DFT results

Task: estimate the PBE result for CoNi₃Si₈ (C2/m) ((010)-plane biaxial strain: +0.75%).
Answer: average DOS within approximately ±0.4 eV of the Fermi level 0.226 states/eV per atom, E_strain 1.288 meV/atom and direction-averaged in-plane stress σ_ip (positive for tension) 2.048 GPa

Task: estimate the PBE result for bcc Mg (remark: doubtful).
Answer: Fermi velocity averaged over the Fermi surface 12.77 10⁵ m/s

Task: estimate the PBE result for BaPdF₄ (I4/mcm) ((110)-plane biaxial strain: -1.5%).
Answer: out-of-plane strain ε_⊥ for the (110) orientation 1.480 %

Task: estimate the PBEsol result for a sheet of HfVSe2Te2 (remark: doubtful).
Answer: work function Φ 5.20 eV

Task: estimate the PBE result for WSiC₂ (P6₃mc) (-3% uniaxial deformation along [11-20]).
Answer: average transverse strain 0.697 %

Task: estimate the PET-OMat-S (machine-learned potential) result for Fe2Ni (I4/mmm).
Answer: volume per atom 11.4 Å3/atom

Task: estimate the r2SCAN result for Ba₂BiVO₆ (P4/mmm).
Answer: average DOS within approximately ±0.2 eV of the Fermi level 0.152 states/eV per atom

Task: estimate the SevenNet-l3i5 (machine-learned potential) result for SrCaCu₂Se₄ (P4/mmm) (remark: without LO-TO splitting).
Answer: highest phonon wavenumber at q = 0 (without LO–TO splitting) 195 cm-1

Task: estimate the r2SCAN+rVV10 result for InGaS₂ (P6₃mc).
Answer: theoretical lowest direct band-gap energy E_dir 1.477 eV

Q: What does PBEsol give for a nanosheet of In₂SeS (strained +1.2% along both in-plane axes)?
A: The E_strain is 1.562 meV/atom and the average in-plane stress (tensile positive) is 0.875 N/m.

Task: estimate the PBEsol result for LiMn₄O₈ (R-3m) (+1% uniaxial deformation along [0001]).
Answer: maximum spin magnetic moment on a single atom 2.314 μ_B, E_strain 0.207 meV/atom and applied uniaxial stress (σ > 0 for tension) 0.345 GPa

Q: What does PBE give for Mo₄InSe₈ (F-43m) (remark: doubtful: it includes the strain energy of another functional's geometry)?
A: The formation energy per atom is -0.51 eV/atom.

Task: estimate the GW (G₀W₀@PBE) result for cubic SrTiO₃ (Pm-3m).
Answer: theoretical energy band gap 3.31 eV
Experiment gives it a band gap of 3.25 eV (cubic perovskite).

Q: What does PBEsol give for Mg2OsH6 (Fm-3m) (+1.5% biaxial strain in the (111) plane)?
A: The unit-cell parameter a is 6.661 Å, the density is 5.505 g/cm^3, the mean NN distance is 1.839 Å, the minimum first-shell distance around Mg is 2.336 Å, the longest center-to-vertex distance in the Mg coordination polyhedron is 2.373 Å and the out-of-plane strain ε_⊥ for the (111) orientation is -0.820 %.
As measured, unstrained Mg2OsH6 (K2PtCl6 type, Fm-3m) has a = 6.683 Å (powder, X-ray and neutron diffraction).

Q: What does PBEsol give for wurtzite GaN (P63mc) (+1% biaxial strain in the (0001) plane)?
A: The lowest zone-centre optic mode frequency (negative when imaginary) is 139.6 cm-1.

Task: estimate the PBE result for hexagonal perovskite CsMgCl₃ (+0.75% uniaxial deformation along [0001]).
Answer: unit-cell parameter a 7.441 Å, c 6.305 Å, density 2.895 g/cm^3, mean NN distance 2.763 Å, minimum first-shell distance around Cl 2.523 Å and longest center-to-vertex distance in the Cl coordination polyhedron 2.523 Å
Measurements on unstrained CsMgCl3 (hexagonal, CsNiCl3 type, P63/mmc) find a = 7.269, c = 6.187 Å (single crystal, X-ray diffraction) and a density of 3.09 g/cm³ (single crystal, X-ray density).